Simulation summary

crystal; space group; functional; result
tetragonal K2SrFeO4; No. 82; r2SCAN+U; "EFG V_zz (Sr) 5.30 ×10²¹ V/m²; electric field gradient asymmetry η at the strontium nucleus 0.01; magnitude of C_Q(Sr) 39.1 MHz; highest-frequency Sr NQR line 6.51 MHz; EFG V_zz (Fe) 7.04 ×10²¹ V/m²; electric field gradient asymmetry η at the iron nucleus 0.00"
orthorhombic Ag2AlF5; No. 63; DFT-r2SCAN; "EFG V_zz (Ag) 7.11 ×10²¹ V/m²; electric field gradient asymmetry η at the silver nucleus 0.72; EFG V_zz (Al) 1.83 ×10²¹ V/m²; electric field gradient asymmetry η at the aluminum nucleus 0.35; magnitude of C_Q(Al) 6.50 MHz; highest-frequency Al NQR line 1.90 MHz"
Ca2CuNSe; P4/mmm; DFT-r2SCAN; "EFG V_zz (Ca) -7.41 ×10²¹ V/m²; electric field gradient asymmetry η at the calcium nucleus 0.12; magnitude of C_Q(Ca) 7.31 MHz; highest-frequency Ca NQR line 1.56 MHz; EFG V_zz (Cu) -11.0 ×10²¹ V/m²; electric field gradient asymmetry η at the copper nucleus 0.00"
monoclinic Rb2Li2USe4; No. 12; r2SCAN+rVV10; "EFG V_zz (Rb) -2.03 ×10²¹ V/m²; electric field gradient asymmetry η at the rubidium nucleus 0.09; magnitude of C_Q(Rb) 6.54 MHz; highest-frequency Rb NQR line 3.28 MHz; EFG V_zz (Li) -0.036 ×10²¹ V/m²; electric field gradient asymmetry η at the lithium nucleus 0.54"
orthorhombic Y2CoGe3; No. 25; DFT-r2SCAN; "EFG V_zz (Co) 9.22 ×10²¹ V/m²; electric field gradient asymmetry η at the cobalt nucleus 0.65; magnitude of C_Q(Co) 93.7 MHz; highest-frequency Co NQR line 19.2 MHz"
orthorhombic Ti2IrZn2; No. 65; DFT-r2SCAN; "EFG V_zz (Ti) -2.57 ×10²¹ V/m²; electric field gradient asymmetry η at the titanium nucleus 0.43; magnitude of C_Q(Ti) 15.4 MHz; highest-frequency Ti NQR line 3.23 MHz; EFG V_zz (Zn) 8.26 ×10²¹ V/m²; electric field gradient asymmetry η at the zinc nucleus 0.32"
orthorhombic La2Ge3Si; No. 25; DFT-r2SCAN; "EFG V_zz (Si) -3.03 ×10²¹ V/m²; electric field gradient asymmetry η at the silicon nucleus 0.77"
Na5NpO6; C2/m; DFT-r2SCAN; "EFG V_zz (Np) 13.1 ×10²¹ V/m²; electric field gradient asymmetry η at the neptunium nucleus 0.53"
orthorhombic Na3Fe2Se4; No. 62; DFT-r2SCAN; "EFG V_zz (Fe) 8.44 ×10²¹ V/m²; electric field gradient asymmetry η at the iron nucleus 0.21"
trigonal PbPmInBr6; No. 163; r2SCAN+rVV10; "EFG V_zz (Pb) 2.57 ×10²¹ V/m²; electric field gradient asymmetry η at the lead nucleus 0.00; EFG V_zz (In) 0.94 ×10²¹ V/m²; electric field gradient asymmetry η at the indium nucleus 0.00; magnitude of C_Q(In) 17.5 MHz; highest-frequency In NQR line 2.92 MHz"
tetragonal Ca2Ag3ZnSn4; No. 115; DFT-r2SCAN; "EFG V_zz (Ca) 1.34 ×10²¹ V/m²; electric field gradient asymmetry η at the calcium nucleus 0.14; magnitude of C_Q(Ca) 1.32 MHz; highest-frequency Ca NQR line 0.282 MHz; EFG V_zz (Zn) -1.84 ×10²¹ V/m²; electric field gradient asymmetry η at the zinc nucleus 0.00"
La5NiAg2; Pbam; DFT-r2SCAN; "EFG V_zz (Ni) -8.85 ×10²¹ V/m²; electric field gradient asymmetry η at the nickel nucleus 0.34; magnitude of C_Q(Ni) 34.7 MHz; highest-frequency Ni NQR line 17.7 MHz; EFG V_zz (Ag) -9.63 ×10²¹ V/m²; electric field gradient asymmetry η at the silver nucleus 0.87"